DFT results

Crystal	Space group	Case	Theory	Remark	Result
Co2NiAl4	R3m	-	PBEsol+DMFT	-	long-time d-shell moment in the paramagnet (maximum over sites) 0.367 μB; largest instantaneous d-electron local moment 1.428 μB; quasiparticle mass enhancement 1.532
CaAu2Si2	-	(100) film, about 11 Å thick, with Ag for the outermost Au	r2SCAN	-	density of states N(E) averaged over approximately E_F ± 0.2 eV 0.356 states/eV per atom
monoclinic indium digermanate	-	P substituting for In (PIn), 1-in-6 replacement	HSE06	-	substitution energy 2.5 eV
Al2AsSb	Pmm2	Se substituting for Sb (site 1 of 2), 1 in 12	HSE06	-	theoretical widest band gap in the vicinity of the Fermi level 1.258 eV; theoretical electronic gap between occupied and empty levels 0.000 eV
La2Pd2Cu	Immm	(100) surface, 9.1 Å film	r2SCAN	-	theoretical band gap 0.0 eV
InNaP	C2/m	Si substituting for P (SiP), 1-in-12 replacement	AM05	doubtful: it includes the strain energy of another functional's geometry	substitution energy 1.4 eV
half-Heusler PtTiGe	F-43m	Ir substituting for Ge (IrGe), 1-in-8 replacement	r2SCAN	-	substitution energy 3.3 eV
NiLaSi2	R-3m	(11-20) surface, 7.8 Å thick	AM05	-	density of states N(E) averaged over approximately E_F ± 0.2 eV 0.420 states/eV per atom
Al2InPd8	C2/m	-	PET-OMat-S (machine-learned potential)	-	G_Hill 40.91 GPa; Young's modulus (Voigt–Reuss–Hill average) 112.0 GPa; Hill-averaged Poisson ratio 0.368; polycrystalline longitudinal elastic wave velocity v_l 4.448 km/s; transverse wave speed c_T in a polycrystalline solid 2.030 km/s; Θ_D (elastic) 273.1 K
SnVSe4	C2/m	-	rVV10	-	density of states N(E) averaged over approximately E_F ± 0.4 eV 0.536 states/eV per atom; DOS spin polarization near E_F 39.00 %; maximum site-projected spin moment 1.171 μB
Al2PtHf2	P4/mbm	Ga substituting for Al (GaAl), 1-in-16 replacement	PBEsol	-	density of states N(E) averaged over approximately E_F ± 0.4 eV 0.410 states/eV per atom
Ga3NP2	I-4m2	(100) surface, 5.5 Å film	SCAN	doubtful: it includes the strain energy of another functional's geometry	surface energy per unit area 1.0 J m-2